| Compound | Symmetry | Functional | n-type Fermi surface complexity factor N$_v$*K* from HSE06 | m$_e$* (HSE06, lightest direction) [m_e] | HSE06 electron effective mass along the heaviest direction [m_e] | Assured Fermi surface complexity factor for electrons from HSE06 | Assured HSE06 electron DOS effective mass [m_e] | Minimum direct CB1–CB2 splitting near the CBM (HSE06, up to 5 eV) [eV] |
|---|---|---|---|---|---|---|---|---|
| Mg4ZnO5 | Immm | HSE06 hybrid DFT | 1 | 0.35 | 0.37 | 1 | 0.35 | 3.55 |